DFT results

crystal, space group, system, functional, calculated direct band gap [eV]
Ti3HfO8, #3, -1% uniaxial strain along [001], GGA-PBEsol, 2.827
AlGaSb2, #26, +3.6% shear strain between [100] and [010], PBE+D3(BJ), 0.239
Ti3SrBa2O9, #6, "+2.4% biaxial strain in the (001) plane, other dimensions held", B3LYP, 4.357
Al2SbAs, #160, -, GGA-PBE, 0.361